Simulation summary

r2SCAN+rVV10 run on molybdenum manganese arsenide (MoMnAs) [F-43m], (110) face, 5.9 Å thick (remark: doubtful) finished: max. atomic spin moment m_s = 3.233 Bohr magnetons
DFT-LDA run on La-Sc-Sn compound La3ScSn12 [P4/mmm], neutral N interstitial (N_i), 32-atom cell, chemical potentials of the pure elements (remark: doubtful: it includes the strain energy of another functional's geometry) finished: E_form = -0.4 eV
r2SCAN meta-GGA run on HfTiIr2Ni4Ge4 [I4mm] (remark: doubtful: the cell and its end members may not have kept one structure) finished: formation energy referenced to the P4mm phases of TiIrNi2Ge2 and HfIrNi2Ge2 = 3.798 meV per atom
HSE06 hybrid DFT run on SrCF [C2/m], (010) face, 4.1 Å thick finished: specific surface energy = 0.6 J m⁻²
HSE06 hybrid DFT run on HfGeN2O [Cc], (010) face, 12.3 Å thick finished: theoretical minimum vertical band gap = 2.982 eV
WC run on NbAuAl2 [P4/mmm], neutral Al-on-Nb antisite, 32-atom cell finished: DOS within ~0.4 eV of E_F = 0.429 states/eV per atom
PET-OMat-S (machine-learned potential) run on CdHg2SSeTe [Imm2] finished: formation energy referenced to the Imm2 phases of Cd3SSeTe and Hg3SSeTe = -16.16 meV per atom
r2SCAN meta-GGA run on Nb-W-Mo compound NbW2Mo5 [I4/mmm], neutral Mo vacancy (V_Mo) (next to 2 Mo, 2 Nb and 4 W), calculated in a cell of 32 atoms finished: DOS within ~0.4 eV of E_F = 0.531 states/eV per atom